First-principles data

We ran B2GP-PLYP-D3(BJ)//ωB97X-D3(BJ) on gaseous Mo(NtBu)2(NH2)2 (name: diamidobis(tert-butylimido)molybdenum) (remark: not checked against measurements; spin-contaminated) and found that its vertical ionization energy is 8.42 eV and its IP_ad is 7.83 eV. We ran r²SCAN+rVV10 on one NH3 molecule in SiOCN (amorphous, 11 at% H, model formula Si40O40N18C10H14) (bottleneck site of one cell, centred 1.13 Å from the nearest atom of the original gas-free glass, encircled by 10 Si, 4 C and 6 O ring atoms, nearest contact hydrogen to hydrogen at 1.95 Å) (remark: the glass is a bond-switching model) and found that its hop length is 4.4 angstrom, its maximum host-atom displacement between the endpoints of the migration step is 0.5 angstrom, its single-hop migration barrier from the shallower site (coarser settings) is 0.78 eV and its E_m of that single hop from its lower-energy site (coarser settings) is 0.85 eV. We ran scalar-relativistic r²SCAN on an isolated neutral Al–Cl atom pair (lowest-energy state found, zero impact parameter, as a function of c.m. collision energy) (remark: not checked against measurements) and found that its apsis of the collision at 1000 eV is 0.4131 angstrom and its apsis of the collision at 3000 eV is 0.2491 angstrom. We ran transition-state theory on r²SCAN+rVV10 with PBEsol's prefactor on a single Cu adatom at an A step (with a square microfacet) of Rh(111) (remark: this method missed its lab check on barriers; the slab's magnetism may be an artefact) and found that its step-edge diffusion hop rate per path along the lower side of the step at 25 °C is 18000 s⁻¹, its step-edge diffusion hop rate per path along the lower side of the step at 100 °C is 890000 s⁻¹, its step-edge diffusion hop rate per path along the lower side of the step at 250 °C is 7.7e+07 s⁻¹ and its step-edge diffusion hop rate per path along the lower side of the step at 400 °C is 9.2e+08 s⁻¹. We ran r²SCAN+rVV10 on polar orthorhombic (Pca21) HfO2 with Sr on 3.12% of the cation sites and compensating vacancies on 1.56% of the O sites ((001) film at +3% biaxial strain, one quasi-random Hf31SrO63 cell, uniform polarization reversal with oxygen crossing the cation planes, through Pbcm) and found that its mean anion displacement relative to the cations is 0.759 angstrom and its Z* of an anion averaged over its travel is -2.11 e. We ran PBEsol on tetragonal (P42/nmc) ZrO2 with In on 12.5% of the cation sites and Ta on 12.5% of the cation sites (stress-free, one quasi-random Zr24In4Ta4O64 cell) (remark: not checked against measurements) and found that its pseudocubic lattice parameter, shortest axis is 5.070 angstrom, its middle pseudocubic lattice parameter is 5.080 angstrom and its longest cell edge in the pseudocubic setting is 5.230 angstrom. When CH2C* → CHC* + H* on Ru(10-15) is calculated with optB88-vdW//rev-vdW-DF2 (remark: the same calculation in rev-vdW-DF2 missed its lab check), the E_a from the adsorbed reactant is 0.30 eV. We ran r2SCAN on a native silicon interstitial in quartz (silicon(IV) oxide) [P3_221, trigonal] (overall spin moment 1 μB when the defect charge is +3, 0 μB when it is +2) (remark: one charge is never the lowest (negative U); an unsure charge correction; such values missed their lab check) and found that its reorganisation energy λ for q = +3, starting at the q = +2 equilibrium geometry is 1.80 eV, its Huang-Rhys parameter for charge state +3, from the relaxed geometry of charge state +2 is 43, its ħΩ (charge +3, +3/+2 configuration coordinate) is 36 meV, its reorganisation energy λ for q = +2, starting at the q = +3 equilibrium geometry is 1.71 eV, its Huang-Rhys parameter for charge state +2, from the relaxed geometry of charge state +3 is 52 and its ħΩ (charge +2, +3/+2 configuration coordinate) is 28 meV. When substitutional H on the Se site in freestanding 1T-SnSe2 monolayer is calculated with rev-vdW-DF2, the charge state with the lowest formation energy at midgap E_F is 1 e. When H2O adsorbed on a full inhibitor layer of (dimethylamino)trimethylsilane (bound by SiMe3(NMe2) → SiC5H14N* + ½ H2; 1.8 per nm²) on pristine Pt(111) (1.67 nm² supercell, gas pressure 10 Pa) is calculated with transition-state theory on optB88-vdW//r²SCAN+rVV10 (remark: r2SCAN+rVV10 missed its lab check on layers' densities and losses), the log10 θ_eq of the intact molecule at 250 °C, neglecting reactions is -7.6. When the transition state of the gas-phase protolysis ScCp3 + HCOOH → Sc(HCOO)Cp2 + CpH (singlet path) is calculated with ωB97X-D3(BJ), the d(Sc–C) of the breaking bond is 2.68 angstrom, the breaking-bond Sc-C MBO is 0.64, the d(H–O) of the breaking bond is 1.18 angstrom, the breaking-bond H-O MBO is 0.49, the bond-forming Sc···O distance is 2.15 angstrom and the Mayer bond index for the forming Sc-O bond is 0.42. When boron at an interstitial site in monoclinic hafnium(IV) oxide [P2_1/c, monoclinic] (overall spin moment 0 μB when the defect charge is +1, 1 μB when it is 0) is calculated with HISS (remark: one charge is never the lowest (negative U); this method missed its lab check), the (+1/0) charge transition level above the VBM is 5.70 eV and the (+1/0) charge transition level below the CBM is 0.88 eV. When the gas-phase dissociative ionization e⁻ + n-C3F7OCF=CF2 → CF3CF2CFOCFCF2⁺ + F + 2 e⁻ (parent molecule: perfluoro(propyl vinyl ether)) is calculated with B2GP-PLYP-D3(BJ)//ωB97X-D3(BJ) (remark: this method's mean absolute error is over its lab check's limit), the 0 K thermochemical limit for the reaction is 13.13 eV. We ran r2SCAN on a vanadium dopant on a germanium site in zinc-blende Ge0.5Si0.5 (modeled as ordered, net defect charge -1 e, N↑ − N↓ = 2) and found that its V–Si distance to the 4 nearest Si neighbors is 2.43 angstrom and its radial force constant k_r between V and each of its 4 nearest Si neighbours is 8.0 eV/Å². We ran r²SCAN-D4/SMD//B3LYP-D4 with 12 explicit outer waters on the aqueous half-reaction [PtCl(OH)3(H2O)2] + 2 H⁺ + 2 e⁻ ⇌ [PtCl(OH)(H2O)2] + 2 H2O (remark: the method's mean absolute error on like measurements is 0.30 V) and found that its E°_red (vs. SHE) is 0.61 V. When gas-phase SiCl3(NiPr2) fragmentation yielding SiCl3 and NiPr2 is calculated with B2GP-PLYP-D3(BJ)//ωB97X-D3(BJ) (remark: not checked against measurements), the energy required to break the bond at T = 0 K is 4.13 eV. When the [VO2(C2H4NO2)(OH)]⁻ anion in water (distorted trigonal bipyramidal, singlet, ligand bound by 1 amine N and 1 carboxyl O; ligand, in any protonation state: glycinate) is calculated with ωB97M-V/SMD//B3LYP-D4 with no outer waters, the HOMO eigenvalue is -10.011 eV, the E_LUMO (possibly a diffuse state) is 0.559 eV, the solvation energy ΔE_solv in implicit solvent is -311.1 kJ/mol and the μ about the COM is 8.86 D. When a lead dopant on a tin site in cassiterite (tin(IV) oxide) (each chemical potential set to the energy per atom of the pure element) is calculated with HSE06 (remark: not checked against measurements), the midgap formation energy is 2.95 eV, the ground-state defect charge for E_F − E_V = E_g/2 is 0.00 e and the energy of formation for net charge 0 with the electron chemical potential at the VBM is 2.95 eV. We ran HSE06 on r²SCAN geometries on an O atom (bonded to 3 In and 1 Ga; to 2 In and 1 Ga without the defect; 2.83 Å from the defect) at interstitial H (charge -1; as H on metal; nearest metals In at 1.7 Å, Zn at 3.2 Å, Ga at 3.4 Å, Ga at 3.7 Å and Zn at 3.8 Å) in amorphous InGaZnO4 with a low mass density of 4.75 g cm⁻³ (remark: such values missed their lab check; a learned potential made the glass; usually not the lowest form at this charge) and found that its ¹⁷O C_Q is -3.17 MHz. We ran LDA on anatase TiO2 co-doped with 1 Gd and 1 Ta on Ti sites per 8 formula units (space group P1, fully optimized lattice, most stable atomic arrangement found, axes referred to ideal anatase with a ≤ b) (remark: not checked against measurements) and found that its lattice constant a is 3.746 angstrom, its b lattice parameter is 3.791 angstrom, its length of lattice vector c is 10.131 angstrom, its cell volume divided by the number of formula units is 35.96 Å3 and its max. cell-angle deviation from 90° is 1.0 deg. We ran LAK on interstitial H in a stack of monoclinic HfO2(010) between Mo(110) electrodes with 5.6 more O per nm² (depth in electrode 3.3 Å (from interface 1), sheet density 9.4×10¹³ cm⁻²) (remark: one site in one model; only its sign was checked against measurements) and found that its Δφ_bn (positive if EWF rises) is -0.01 eV. When the gas-phase dissociative electron attachment e⁻ + Ru(CO)4(PF3) → Ru(CO)3(PF3)⁻ + CO is calculated with ωB97M-V//ωB97X-D3(BJ) (remark: not checked against measurements), the 0 K thermochemical limit for the reaction is -0.60 eV. We ran RPBE on antimony cluster containing 6 atoms, supported on tungsten(110) (most stable structure located, not reacted with the substrate) (remark: the same calculation in r2SCAN+rVV10 missed its lab check) and found that its binding energy per atom relative to isolated adatoms (positive = bound) is -0.17 eV, its single-atom removal energy, referenced to an isolated adatom on the surface is -0.10 eV, its cohesive energy per atom of the adsorbed cluster, including its bonding to the surface, vs. free atoms (positive = bound) is 4.00 eV and its fragmentation energy, N → 3 + 3 atoms, both fragments adsorbed is -0.04 eV. We ran RPBE on r²SCAN geometries on Au on Al's site in TiAlN2 [I41/amd] (an ordered alloy) (remark: not checked against measurements) and found that its heat of solution of gold (references: bulk Au and bulk Al) is 6.58 eV.